DFT results

Crystal	Symmetry	Case	Theory	Remark	Surface energy per unit area [J/m²]
monoclinic fluoranil (C$_6$O$_2$F$_4$)	#14	(20-1)-oriented surface	r²SCAN+rVV10	-	0.13
hexagonal SrIn$_3$ (20-21) surface	#194	-	DFT (r2SCAN)	perhaps lowered by a distortion	0.54
MgSO4	Cmcm	(011) surface	DFT (r2SCAN)	-	0.62
tetragonal Nb$_5$Ga$_3$ (101) surface	#140	-	DFT (r2SCAN)	-	2.26
tetragonal Ag$_2$InBS$_4$ (100) surface	#82	-	r²SCAN+rVV10	-	0.86
monoclinic ZrTa$_{11}$Si$_{24}$ (010) surface	#5	-	DFT (r2SCAN)	-	2.38
cubic FeRu (001) surface	#221	-	DFT (r2SCAN)	-	3.06
RbK2ScV2O8	P-3m1, trigonal	(01-11) face	DFT (r2SCAN)	-	0.57
tetragonal La$_2$ScSi$_2$ (111) surface	#127	-	r²SCAN+rVV10	-	1.40
Ag2Al2Te3S	C2	(001) surface	r²SCAN+rVV10	-	0.48
rhombohedral thallium bismuth telluride (TlBiTe$_2$)	#166	(10-17)-oriented surface	r²SCAN+rVV10	-	0.36
monoclinic neodymium orthoantimonate (NdSbO$_4$)	#15	(021)-oriented surface	DFT (r2SCAN)	-	0.96
Ruddlesden-Popper Sr$_2$MoO$_4$ (100) surface	-	-	DFT (PBEsol)	-	1.16
MgHfCu4	F-43m	(331) surface	DFT (r2SCAN)	-	1.84
Ba2CoWO6	Fm-3m	(111) surface	DFT (r2SCAN)	may be polar	1.23
Y16Mo15O48Se	P-1	(11-1) surface	r²SCAN+U	-	1.46
orthorhombic Ca$_4$HfTiO$_8$ (101) surface	#58	-	DFT (r2SCAN)	-	0.89
Sr4Mo3O10	I4/mmm	(001) surface	DFT (r2SCAN)	-	0.85
hexagonal Eu$_3$H (30-31) surface	#193	-	DFT (r2SCAN)	-	0.64
orthorhombic CoNi (001) surface	#51	-	DFT (r2SCAN)	-	2.39
hexagonal molybdenum digermanide (MoGe$_2$)	#180	(11-21)-oriented surface	DFT (r2SCAN)	-	1.28
orthorhombic Ba$_2$Ta$_2$O$_7$ (010) surface	#63	-	DFT (r2SCAN)	-	0.38
Ba3Ga2O6	I4/mmm	(110) surface	DFT (r2SCAN)	-	0.65
pyrite-type GeN$_2$ (100) surface	-	-	DFT (r2SCAN)	-	1.89